Calculated properties

1. monoclinic La₂MnTiO₆ in No. 14: r2SCAN+U share of the positive part of the expansion at 300 K that modes with a negative Grüneisen parameter cancel, by r2SCAN+U 0.00 %, mean linear thermal expansion at 300 K in the full quasi-harmonic approximation by r2SCAN+U 8.8 10⁻⁶/K
2. orthorhombic Pt₂TiO₆ in No. 58: r2SCAN+U share of the positive part of the expansion at 300 K that modes with a negative Grüneisen parameter cancel, by r2SCAN+U 0.00 %, mean linear thermal expansion at 300 K in the full quasi-harmonic approximation by r2SCAN+U 5.8 10⁻⁶/K
3. monoclinic Y₄Cr₂NbSbO₁₄ in No. 5: r2SCAN+U share of the positive part of the expansion at 300 K that modes with a negative Grüneisen parameter cancel, by r2SCAN+U 0.00 %, mean linear thermal expansion at 300 K in the full quasi-harmonic approximation by r2SCAN+U 8.8 10⁻⁶/K